Calculated properties

According to r2SCAN+rVV10, the reaction O-H* + O-La(OH)2* → (O)2La(OH)* + H2O (condensation; following O-H* + LaCp3 → O-La(C5H5)2* + CpH and then O-La(C5H5)2* + H2O → O-La(C5H5)(OH)* + CpH and then O-La(C5H5)(OH)* + H2O → O-La(OH)2* + CpH; the grafted La is bonded to one O and two OH of the surface) on hydroxylated α-Al2O3(0001) surface with 15.3 nm⁻² of bridging OH (A_cell = 1.37 nm²) has a post-reaction bond distance R(La-O) of the newly formed bond of 2.25 Å.
According to r2SCAN+rVV10, the reaction O-H* + La(iPrCp)3 → O-La(iPrCp)2* + iPrCpH (first ligand exchange) on La2O3 (0001) (hexagonal, hydroxylated, 10.0 OH/nm²) (in-plane supercell area 1.20 nm²) has a La-O internuclear distance across the new bond in the optimized product structure of 2.45 Å.